Relaxed structures from a DFT study of these cases:
- the reaction Co(N2H4)* + N2H4(g) → Co(N2H4)2* at the added Co atom (originally bonded to 4 Cl) on CoCl2(10-14) with one added CoCl2 unit
- the reaction Co(N2H4)2* + 2 Cl* → CoCl2(N2H4)2(g) at the added Co atom (originally bonded to 4 Cl) on CoCl2(10-14) with one added CoCl2 unit
- the reaction Co* + 2 Cl* → CoCl2(g) at the added Co atom (originally bonded to 4 Cl) on CoCl2(10-14) with one added CoCl2 unit
- the reaction Co* + 2 Cl* + 2 N2H4(g) → CoCl2(N2H4)2(g) at the added Co atom (originally bonded to 4 Cl) on CoCl2(10-14) with one added CoCl2 unit
- the etch reaction CoCl2(s) + 2 N2H4(g) → CoCl2(N2H4)2(g) of bulk CoCl2 (R-3m)
- the added Co atom (originally bonded to 4 Cl) carrying 1 N2H4 on CoCl2(10-14) with one added CoCl2 unit
- the added Co atom (originally bonded to 4 Cl) carrying 2 N2H4 on CoCl2(10-14) with one added CoCl2 unit

They can include metastable forms and reference structures, such as a clean host or a free molecule. Learned potentials proposed many of the starting structures, and made any amorphous part.

A slab (50 Cl, 25 Co, 8 H and 4 N atoms, net moment 75 μB), relaxed in r2SCAN+rVV10 with the first 18 atoms held:
87
Lattice="12.6963 0 0 4.9352 11.6979 0 0 0 30" pbc="T T F"
Cl 12.586 0.162 6.004
Cl 2.826 2.115 6
Cl 5.766 4.064 6.002
Cl 8.706 6.013 6.003
Cl 11.646 7.96 6.004
Cl 14.584 9.909 6.005
Cl 7.898 0.851 6.411
Cl 10.836 2.801 6.411
Cl 13.774 4.753 6.413
Cl 4.016 6.702 6.414
Cl 6.955 8.65 6.414
Cl 9.894 10.598 6.411
Co 10.335 0.365 6.519
Co 13.272 2.317 6.518
Co 3.514 4.268 6.518
Co 6.454 6.216 6.52
Co 9.395 8.165 6.52
Co 12.332 10.114 6.519
Co 7.799 1.002 8.816
Co 10.736 2.95 8.819
Co 13.669 4.915 8.825
Co 3.905 6.869 8.837
Co 6.842 8.819 8.831
Co 9.786 10.76 8.82
Cl 10.201 0.567 8.859
Cl 5.414 1.413 8.861
Cl 13.137 2.524 8.855
Cl 8.352 3.357 8.857
Cl 3.374 4.482 8.854
Cl 11.286 5.304 8.868
Cl 6.309 6.436 8.856
Cl 14.226 7.266 8.9
Cl 9.249 8.381 8.854
Cl 4.459 9.221 8.908
Cl 12.194 10.323 8.856
Cl 7.401 11.166 8.884
Cl 7.732 1.108 11.258
Co 5.36 1.515 11.298
Cl 2.968 1.955 11.287
Cl 10.662 3.047 11.26
Co 8.287 3.454 11.291
Cl 5.893 3.902 11.278
Cl 13.598 4.992 11.272
Co 11.215 5.388 11.312
Cl 8.804 5.829 11.287
Cl 3.847 6.943 11.285
Cl 11.733 7.756 11.281
Cl 6.8 8.912 11.277
Cl 9.733 10.864 11.262
Co 7.353 11.266 11.333
Co 14.153 7.347 11.36
Co 4.397 9.319 11.35
Cl 14.701 9.691 11.446
Cl 4.978 11.692 11.404
Co 2.824 2.179 13.611
Co 5.744 4.123 13.606
Co 8.693 6.07 13.619
Co 11.609 7.998 13.606
Cl 5.281 1.692 13.722
Cl 8.186 3.605 13.727
Cl 11.079 5.537 13.736
Co 12.627 0.121 13.816
Cl 13.971 7.426 13.787
Cl 4.376 9.388 13.751
Cl 7.349 11.454 13.775
Cl 10.263 0.464 13.882
Co 14.62 9.814 13.922
Cl 12.236 10.184 13.963
Cl 13.272 2.429 14.086
Cl 3.509 4.319 14.153
Cl 6.453 6.249 14.172
Cl 9.369 8.21 14.162
H 7.728 0.865 14.985
N 17.541 11.663 15.948
N 7.937 1.071 15.961
H 11.944 1.831 16.127
H 7.816 2.077 16.05
H 17.164 10.744 16.186
H 0.859 0.032 16.31
Cl 14.769 9.817 16.302
H 11.762 11.195 16.435
Co 9.725 0.404 16.622
N 11.751 0.939 16.583
N 6.864 0.466 16.746
H 11.972 1.031 17.574
H 7.218 0.448 17.702
Cl 9.517 1.007 18.751

A slab (50 Cl, 25 Co, 8 H and 4 N atoms, net moment 75 μB), relaxed in r2SCAN+rVV10 with the first 18 atoms held:
87
Lattice="12.6963 0 0 4.9352 11.6979 0 0 0 30" pbc="T T F"
Cl 12.586 0.162 6.004
Cl 2.826 2.115 6
Cl 5.766 4.064 6.002
Cl 8.706 6.013 6.003
Cl 11.646 7.96 6.004
Cl 14.584 9.909 6.005
Cl 7.898 0.851 6.411
Cl 10.836 2.801 6.411
Cl 13.774 4.753 6.413
Cl 4.016 6.702 6.414
Cl 6.955 8.65 6.414
Cl 9.894 10.598 6.411
Co 10.335 0.365 6.519
Co 13.272 2.317 6.518
Co 3.514 4.268 6.518
Co 6.454 6.216 6.52
Co 9.395 8.165 6.52
Co 12.332 10.114 6.519
Co 7.797 1.003 8.816
Co 10.736 2.951 8.818
Co 13.668 4.914 8.825
Co 3.906 6.868 8.837
Co 6.843 8.821 8.832
Co 9.786 10.762 8.821
Cl 10.2 0.568 8.859
Cl 5.413 1.413 8.864
Cl 13.136 2.524 8.855
Cl 8.35 3.358 8.851
Cl 3.373 4.481 8.853
Cl 11.285 5.304 8.867
Cl 6.31 6.438 8.855
Cl 14.226 7.264 8.897
Cl 9.249 8.383 8.854
Cl 4.461 9.221 8.906
Cl 12.193 10.324 8.857
Cl 7.402 11.169 8.887
Cl 7.732 1.114 11.258
Co 5.363 1.514 11.305
Cl 2.972 1.96 11.295
Cl 10.657 3.05 11.26
Co 8.282 3.459 11.279
Cl 5.886 3.903 11.272
Cl 13.594 4.99 11.271
Co 11.211 5.391 11.311
Cl 8.799 5.834 11.276
Cl 3.848 6.939 11.282
Cl 11.732 7.754 11.277
Cl 6.802 8.915 11.277
Co 4.398 9.318 11.348
Cl 9.732 10.868 11.267
Co 7.351 11.27 11.336
Co 14.152 7.347 11.355
Cl 14.705 9.687 11.439
Cl 4.98 11.693 11.407
Co 2.805 2.18 13.616
Co 5.726 4.143 13.593
Co 8.685 6.099 13.604
Co 11.607 8.001 13.605
Cl 5.284 1.706 13.74
Cl 8.175 3.633 13.715
Cl 11.066 5.546 13.736
Cl 4.378 9.383 13.746
Co 12.614 0.117 13.821
Cl 13.972 7.419 13.78
Cl 7.346 11.463 13.783
Cl 10.256 0.453 13.878
Co 14.621 9.808 13.92
Cl 12.247 10.179 13.939
Cl 13.256 2.426 14.101
Cl 9.361 8.231 14.14
Cl 3.497 4.319 14.167
Cl 6.44 6.265 14.16
H 7.68 0.41 15.273
H 8.264 1.925 15.432
N 8.038 1.079 15.956
N 17.535 11.644 15.955
H 11.868 1.786 16.126
H 17.181 10.715 16.191
H 0.855 0.032 16.309
Cl 14.791 9.749 16.311
N 11.732 0.898 16.609
H 6.365 2.02 16.572
Co 9.732 0.289 16.772
N 6.985 1.294 16.917
H 11.999 1.025 17.585
H 7.429 1.614 17.773
Cl 9.613 0.931 18.879

A slab (50 Cl, 25 Co, 8 H and 4 N atoms, net moment 75 μB), relaxed in r2SCAN+rVV10 with the first 18 atoms held:
87
Lattice="12.6963 0 0 4.9352 11.6979 0 0 0 30" pbc="T T F"
Cl 12.586 0.162 6.004
Cl 2.826 2.115 6
Cl 5.766 4.064 6.002
Cl 8.706 6.013 6.003
Cl 11.646 7.96 6.004
Cl 14.584 9.909 6.005
Cl 7.898 0.851 6.411
Cl 10.836 2.801 6.411
Cl 13.774 4.753 6.413
Cl 4.016 6.702 6.414
Cl 6.955 8.65 6.414
Cl 9.894 10.598 6.411
Co 10.335 0.365 6.519
Co 13.272 2.317 6.518
Co 3.514 4.268 6.518
Co 6.454 6.216 6.52
Co 9.395 8.165 6.52
Co 12.332 10.114 6.519
Co 7.799 1.004 8.811
Cl 5.412 1.41 8.848
Co 10.735 2.953 8.82
Co 13.671 4.915 8.83
Co 3.906 6.868 8.839
Co 6.844 8.812 8.834
Co 9.788 10.753 8.815
Cl 10.202 0.567 8.858
Cl 13.138 2.524 8.855
Cl 8.35 3.36 8.861
Cl 3.376 4.481 8.853
Cl 11.289 5.304 8.876
Cl 6.309 6.433 8.857
Cl 14.229 7.266 8.909
Cl 9.249 8.373 8.854
Cl 4.459 9.221 8.907
Cl 12.197 10.32 8.854
Cl 7.4 11.16 8.879
Cl 7.729 1.103 11.247
Cl 9.735 10.854 11.25
Co 5.358 1.506 11.274
Cl 2.97 1.952 11.279
Cl 10.66 3.044 11.257
Co 8.28 3.451 11.298
Cl 5.875 3.891 11.278
Cl 13.611 4.992 11.279
Co 11.221 5.381 11.323
Cl 8.808 5.822 11.317
Cl 3.852 6.946 11.291
Cl 11.743 7.745 11.285
Cl 6.794 8.908 11.279
Co 4.39 9.323 11.343
Co 7.358 11.259 11.323
Co 14.16 7.35 11.373
Cl 14.7 9.698 11.448
Cl 4.988 11.694 11.405
Co 2.833 2.175 13.6
Co 5.787 4.136 13.605
Co 11.629 7.975 13.611
Cl 5.278 1.66 13.702
Cl 8.169 3.574 13.725
Cl 11.109 5.508 13.738
Co 8.73 6.024 13.664
Co 12.667 0.122 13.816
Cl 10.287 0.553 13.812
Cl 13.997 7.45 13.815
Cl 4.344 9.402 13.754
Cl 7.368 11.438 13.766
Co 14.612 9.857 13.937
Cl 12.237 10.178 13.883
Cl 13.299 2.42 14.095
Cl 3.559 4.289 14.207
Cl 6.479 6.258 14.176
Cl 9.399 8.175 14.193
H 7.455 1.137 14.974
N 7.667 0.865 15.936
N 17.556 11.581 15.93
H 12.288 11.601 16.023
Co 9.724 0.899 16.135
H 17.091 10.691 16.116
H 12.132 1.8 16.231
Cl 14.713 10.135 16.312
H 5.802 11.549 16.316
H 6.051 1.941 16.448
N 11.825 0.891 16.575
N 6.925 1.656 16.881
Cl 9.834 2.995 16.967
H 7.485 2.487 17.057
H 11.965 0.882 17.583

A slab (50 Cl, 25 Co, 8 H and 4 N atoms, net moment 75 μB), relaxed in r2SCAN+rVV10 with the first 18 atoms held:
87
Lattice="12.6963 0 0 4.9352 11.6979 0 0 0 30" pbc="T T F"
Cl 12.586 0.162 6.004
Cl 2.826 2.115 6
Cl 5.766 4.064 6.002
Cl 8.706 6.013 6.003
Cl 11.646 7.96 6.004
Cl 14.584 9.909 6.005
Cl 7.898 0.851 6.411
Cl 10.836 2.801 6.411
Cl 13.774 4.753 6.413
Cl 4.016 6.702 6.414
Cl 6.955 8.65 6.414
Cl 9.894 10.598 6.411
Co 10.335 0.365 6.519
Co 13.272 2.317 6.518
Co 3.514 4.268 6.518
Co 6.454 6.216 6.52
Co 9.395 8.165 6.52
Co 12.332 10.114 6.519
Co 7.796 1.004 8.814
Co 10.735 2.953 8.815
Co 13.671 4.916 8.824
Co 3.909 6.867 8.841
Co 6.84 8.819 8.833
Co 9.783 10.76 8.819
Cl 10.2 0.569 8.857
Cl 5.41 1.414 8.86
Cl 13.139 2.526 8.854
Cl 8.346 3.36 8.854
Cl 3.378 4.481 8.855
Cl 11.289 5.306 8.865
Cl 6.31 6.436 8.858
Cl 14.23 7.266 8.901
Cl 9.246 8.381 8.854
Cl 4.46 9.221 8.912
Cl 12.191 10.322 8.855
Cl 7.397 11.167 8.886
Cl 7.731 1.105 11.248
Cl 10.665 3.049 11.248
Co 5.36 1.507 11.293
Cl 2.97 1.959 11.292
Co 8.283 3.46 11.282
Cl 5.881 3.89 11.325
Cl 13.604 4.992 11.271
Co 11.218 5.387 11.309
Cl 8.808 5.836 11.287
Cl 3.851 6.945 11.293
Cl 11.739 7.752 11.278
Cl 6.797 8.917 11.285
Cl 9.723 10.858 11.26
Co 7.346 11.27 11.335
Cl 0.04 0 11.406
Co 14.158 7.347 11.361
Co 4.397 9.321 11.357
Cl 14.703 9.692 11.44
Co 2.806 2.175 13.61
Co 8.706 6.06 13.624
Co 11.611 7.991 13.604
Cl 5.282 1.636 13.72
Cl 8.224 3.588 13.693
Co 5.807 4.065 13.682
Cl 11.091 5.533 13.733
Co 12.606 0.142 13.817
Cl 13.98 7.431 13.791
Cl 4.365 9.412 13.765
Cl 7.327 11.466 13.794
Cl 10.238 0.481 13.858
Co 14.606 9.824 13.913
Cl 12.227 10.177 13.933
Cl 13.254 2.455 14.059
Cl 6.476 6.217 14.205
Cl 9.372 8.203 14.163
Cl 3.561 4.258 14.253
H 7.913 1.38 14.86
H 7.277 0.217 15.797
N 7.828 1.076 15.829
N 12.543 0.039 15.952
H 11.88 1.91 16.07
H 17.092 10.825 16.206
H 0.788 0.113 16.332
Cl 14.742 9.89 16.295
N 11.679 1.031 16.549
N 7.143 2.126 16.544
Co 9.651 0.489 16.559
H 6.15 1.915 16.553
H 11.886 1.149 17.54
H 7.484 2.085 17.502
Cl 9.411 1.073 18.687

A slab (50 Cl, 25 Co, 8 H and 4 N atoms, net moment 75 μB), relaxed in r2SCAN+rVV10 with the first 18 atoms held:
87
Lattice="12.6963 0 0 4.9352 11.6979 0 0 0 30" pbc="T T F"
Cl 12.586 0.162 6.004
Cl 2.826 2.115 6
Cl 5.766 4.064 6.002
Cl 8.706 6.013 6.003
Cl 11.646 7.96 6.004
Cl 14.584 9.909 6.005
Cl 7.898 0.851 6.411
Cl 10.836 2.801 6.411
Cl 13.774 4.753 6.413
Cl 4.016 6.702 6.414
Cl 6.955 8.65 6.414
Cl 9.894 10.598 6.411
Co 10.335 0.365 6.519
Co 13.272 2.317 6.518
Co 3.514 4.268 6.518
Co 6.454 6.216 6.52
Co 9.395 8.165 6.52
Co 12.332 10.114 6.519
Co 7.8 1.004 8.811
Cl 13.151 2.537 8.85
Co 10.736 2.972 8.803
Co 13.68 4.923 8.83
Co 3.91 6.862 8.85
Co 6.835 8.801 8.838
Cl 12.187 10.318 8.848
Co 9.774 10.753 8.802
Cl 10.207 0.576 8.851
Cl 5.411 1.423 8.856
Cl 8.34 3.368 8.883
Cl 3.389 4.482 8.863
Cl 11.299 5.326 8.877
Cl 6.307 6.419 8.868
Cl 14.236 7.272 8.916
Cl 9.236 8.363 8.852
Cl 4.453 9.211 8.921
Cl 7.381 11.152 8.875
Cl 7.746 1.07 11.221
Cl 10.721 3.05 11.211
Cl 9.705 10.807 11.209
Co 5.36 1.488 11.265
Cl 2.973 1.943 11.308
Co 8.318 3.437 11.315
Cl 13.63 5.016 11.285
Co 11.24 5.39 11.326
Cl 3.845 6.956 11.323
Cl 11.746 7.76 11.305
Cl 6.769 8.9 11.299
Co 7.341 11.248 11.317
Cl 8.824 5.815 11.386
Co 14.16 7.37 11.385
Co 4.372 9.317 11.371
Cl 14.682 9.714 11.449
Cl 4.97 11.683 11.383
Cl 5.949 3.814 11.639
Cl 5.236 1.299 13.633
Co 2.832 2.06 13.643
Co 11.614 7.994 13.629
Cl 10.225 0.605 13.699
Cl 8.54 3.436 13.695
Co 8.821 5.928 13.748
Co 12.609 0.17 13.777
Cl 11.209 5.525 13.766
Cl 4.269 9.461 13.816
Cl 7.278 11.389 13.798
Cl 13.995 7.524 13.857
Co 14.546 9.935 13.938
Cl 12.186 10.21 13.919
Cl 13.285 2.47 13.973
Co 6.104 3.579 14.155
Cl 9.382 8.132 14.218
Cl 3.771 3.896 14.647
Cl 6.692 5.836 14.617
H 7.057 0.82 14.953
N 7.416 1.251 15.807
N 12.45 0.109 15.889
Co 9.543 1.163 15.925
H 12.033 2.054 16.009
N 6.752 2.539 15.952
H 16.882 10.951 16.132
H 0.671 0.089 16.329
Cl 14.515 10.476 16.341
N 11.652 1.192 16.398
H 5.916 2.417 16.518
H 7.417 3.114 16.484
H 7.126 0.636 16.565
Cl 9.529 2.957 17.332
H 11.712 1.254 17.411

A slab (50 Cl, 25 Co, 8 H and 4 N atoms, net moment 75 μB), relaxed in r2SCAN+rVV10 with the first 18 atoms held:
87
Lattice="12.6963 0 0 4.9352 11.6979 0 0 0 30" pbc="T T F"
Cl 12.586 0.162 6.004
Cl 2.826 2.115 6
Cl 5.766 4.064 6.002
Cl 8.706 6.013 6.003
Cl 11.646 7.96 6.004
Cl 14.584 9.909 6.005
Cl 7.898 0.851 6.411
Cl 10.836 2.801 6.411
Cl 13.774 4.753 6.413
Cl 4.016 6.702 6.414
Cl 6.955 8.65 6.414
Cl 9.894 10.598 6.411
Co 10.335 0.365 6.519
Co 13.272 2.317 6.518
Co 3.514 4.268 6.518
Co 6.454 6.216 6.52
Co 9.395 8.165 6.52
Co 12.332 10.114 6.519
Co 7.797 1.003 8.816
Cl 13.148 2.53 8.85
Co 10.736 2.967 8.802
Co 13.683 4.915 8.827
Co 3.914 6.86 8.847
Co 6.837 8.806 8.838
Co 9.771 10.76 8.807
Cl 10.203 0.576 8.852
Cl 5.409 1.427 8.871
Cl 8.335 3.367 8.874
Cl 3.391 4.476 8.862
Cl 11.298 5.322 8.863
Cl 6.311 6.421 8.866
Cl 14.24 7.265 8.91
Cl 9.238 8.37 8.851
Cl 4.457 9.211 8.923
Cl 12.185 10.321 8.85
Cl 7.378 11.159 8.881
Cl 7.744 1.083 11.238
Cl 10.717 3.055 11.208
Cl 9.698 10.817 11.218
Co 5.348 1.494 11.286
Cl 2.958 1.949 11.328
Co 8.311 3.455 11.293
Cl 13.62 5.002 11.276
Co 11.233 5.401 11.304
Cl 8.819 5.836 11.345
Cl 3.857 6.943 11.313
Cl 11.755 7.759 11.288
Cl 6.778 8.906 11.298
Co 7.331 11.258 11.329
Co 14.171 7.352 11.373
Co 4.383 9.312 11.374
Cl 14.698 9.694 11.448
Cl 4.961 11.686 11.406
Cl 5.944 3.819 11.656
Co 11.615 7.983 13.615
Cl 5.215 1.307 13.657
Co 2.829 2.066 13.666
Cl 8.564 3.505 13.664
Co 8.798 5.995 13.699
Co 12.59 0.162 13.809
Cl 10.21 0.513 13.793
Cl 11.186 5.549 13.755
Cl 14.006 7.464 13.828
Cl 4.316 9.43 13.813
Cl 7.26 11.393 13.814
Co 14.587 9.843 13.938
Cl 12.213 10.176 13.926
Cl 13.272 2.466 14.021
Co 6.1 3.609 14.183
Cl 9.373 8.18 14.179
H 7.739 1.3 14.456
Cl 6.688 5.867 14.613
Cl 3.774 3.912 14.663
N 7.638 1.255 15.47
H 7.05 0.437 15.624
N 12.454 0.122 15.939
N 6.881 2.449 15.858
H 11.907 2.034 16.003
H 16.944 10.939 16.203
Co 9.535 0.845 16.269
Cl 14.59 10.203 16.341
H 0.687 0.161 16.354
H 6.102 2.136 16.432
N 11.618 1.172 16.467
H 7.502 2.957 16.494
H 11.759 1.292 17.469
Cl 9.181 2.099 18.088

A molecule (2 Cl, 1 Co, 8 H and 4 N atoms, net moment 3 μB), relaxed in r2SCAN+rVV10:
15
pbc="F F F"
Co -0.594 0.122 0.108
Cl -2.498 0.254 -0.982
Cl 0.034 0.719 2.145
N -0.261 -1.898 0.207
N 0.999 -2.215 0.83
H -1.059 -2.275 0.718
H -0.271 -2.321 -0.715
H 1.102 -1.544 1.588
H 0.952 -3.143 1.24
N 0.54 1.391 -0.984
N -0.003 2.734 -0.74
H 0.516 1.267 -1.992
H 1.523 1.442 -0.731
H -0.994 2.642 -0.966
H 0.015 2.825 0.276

A molecule (2 Cl, 1 Co, 8 H and 4 N atoms, net moment 3 μB), relaxed in r2SCAN+rVV10:
15
pbc="F F F"
Co -0.167 0.373 0.405
Cl -0.809 -1.408 1.557
Cl 0.092 2.501 0.907
N -1.669 0.459 -0.971
N -2.235 -0.799 -1.47
H -1.496 1.044 -1.784
H -2.438 0.927 -0.494
H -1.519 -1.188 -2.078
H -2.216 -1.407 -0.649
N 1.774 -0.127 0.103
N 2.402 -0.045 1.43
H 1.966 -1.068 -0.227
H 2.315 0.496 -0.49
H 2.174 0.897 1.75
H 1.827 -0.655 2.011

A molecule (2 Cl, 1 Co, 8 H and 4 N atoms, net moment 1 μB), relaxed in r2SCAN+rVV10:
15
pbc="F F F"
Co 0.07 -0.575 -0.039
Cl -0.886 -0.67 1.911
Cl 0.985 -0.152 -1.965
N -1.656 -0.696 -0.888
N -2.338 0.586 -1.059
H -1.586 -1.095 -1.821
H -2.295 -1.278 -0.353
H -2.364 0.979 -0.12
H -1.666 1.157 -1.567
N 1.788 -0.391 0.815
N 2.147 0.982 1.163
H 2.54 -0.727 0.218
H 1.831 -0.915 1.686
H 1.368 1.305 1.734
H 2.061 1.49 0.285
